When monoclinic ordered CuAlTe1.5Se0.5 in No. 5 is calculated with hybrid DFT (HSE06), the calculated band gap is 2.06 eV. When K3Zn2O4 in C2/c is calculated with DFT (r2SCAN), the largest atomic moment is 0.21 μB, the magnetisation is 0.08 T, the size of the spin polarisation at Fermi level is 99 % and the lead of parallel spins over the best other order is 4 meV per magnetic atom.